Calculated properties

[HSE06] PdAlF6 [P-1, #2]: calculated least direct gap = 2.95 eV
[HSE06] RbReO4 [Pnma, #62]: calculated least direct gap = 5.93 eV
[HSE06] GaTaO4 [C2/m, #12]: calculated least direct gap = 6.15 eV, density = 7.01 g/cm³, energy above competing phases = -12 meV/atom
[HSE06] Ba2Nb2O7 [Imma, #74]: calculated least direct gap = 4.01 eV
[HSE06] Zn3Ti2O7 [Cmc21, #36]: calculated least direct gap = 4.31 eV
[HSE06] Ba2BiAlSeS4 [Pnma, #62]: calculated least direct gap = 3.20 eV, calculated band gap with spin-orbit coupling = 2.69 eV
[HSE06] Sc9Ti3N13 [R3, #146]: calculated least direct gap = 2.07 eV
[HSE06] Rb5Gd2Sc3O10 [Cmcm, #63]: calculated least direct gap = 5.07 eV, calculated band gap with spin-orbit coupling = 4.99 eV